DFT results

r2SCAN+D3(BJ) run on Al4AsInP4 (space group Imm2) finished: reciprocal of the direction-averaged inverse hole effective mass = 0.428 mₑ
hybrid DFT (HSE06) run on (001) intermetallic Mg5Pt6Al surface (space group Immm), 6.2 Å film finished: workfunction = 4.14 eV
DFT-PBEsol run on (100) intermetallic Ta2MoGa2 surface (space group P4/mbm), 13.4 Å film finished: electronic density of states near the Fermi level (within about 0.2 eV) = 0.598 states/eV per atom
hybrid DFT (HSE06) run on (311) L12 Fe3Ga surface (space group Pm-3m), 5.4 Å film finished: workfunction = 4.11 eV
r2SCAN+rVV10 run on hafnium zirconium tantalum selenide (HfZr2TaSe8) (space group P2/m), neutral Hf(Zr) center (site 2 of 2), 24-atom cell finished: electronic density of states near the Fermi level (within about 0.4 eV) = 0.297 states/eV per atom
MS0 run on Ti2RuB2 (space group P4/mbm), neutral Ru-on-Ti antisite, 30-atom cell, from the pure elements (remark: doubtful: it includes the strain energy of another functional's geometry) finished: defect formation energy = 2.46 eV
rev-vdW-DF2 run on intermetallic Hf2ZrIn3, slab model of the (010) surface, about 13 Å thick ({110} on the underlying tetragonal axes), with Sn for the outermost In (remark: doubtful) finished: electronic density of states near the Fermi level (within about 0.2 eV) = 0.651 states/eV per atom
hybrid DFT (HSE06) run on intermetallic Pd2In3 (space group P-3m1), Ti(In) center (11-fold site), 16.7% Ti finished: electronic density of states near the Fermi level (within about 0.4 eV) = 0.299 states/eV per atom
hybrid DFT (HSE06) run on francium lutetium fluoride (Fr3LuF6) (space group I4/m) finished: theoretical max. energy gap near EF = 7.287 eV, theoretical occupied-unoccupied gap = 7.287 eV
MACE-MPA-0 (machine-learned potential) run on hafnium silver germanide (HfAgGe2) (space group P4/nmm), Sn(Ge) center (next to 4 Ge and 4 Hf), 1 in 16 finished: ΔE_sub = 0.38 eV
optPBE-vdW run on FePt2Ni (space group P4mm), Zn substituting for Fe, 1 in 8 (remark: doubtful: it includes the strain energy of another functional's geometry) finished: ΔE_sub = -0.34 eV
DFT (LDA) run on nickel aluminum phosphide (Ni2AlP) (space group P2_1/c) finished: electronic density of states near the Fermi level (within about 0.4 eV) = 0.329 states/eV per atom